DFT results

bixbyite In2O3 (#206), Hf_{In}–F_{i}, charge +1, spin 1/2, on the In site with 6 O at a mean 2.19 Å, about C1 symmetry, nucleus: In with 6 O at 2.11 to 2.34 Å, 2.34 Å from the atom with the most spin by DD-PBE0 on HSE06 geometries (remark: a lower, rearranged state exists; the sign means little, as η is near 1) → ¹¹⁵In nuclear quadrupole coupling constant 142 MHz